diamond cubic Si (space group Fd-3m), Zn<sub>Si</sub>–O<sub>i</sub> pair, charge 0, C2v symmetry, local vibrational mode: the only one
functional: r2SCAN
ω<sub>harm</sub>: 755 cm-1
harmonic frequency calculated in the 64-atom host supercell with one k-point: 754 cm-1
harmonic frequency ω with the defect oxygen atom labeled as ¹⁸O instead of ¹⁶O: 721 cm-1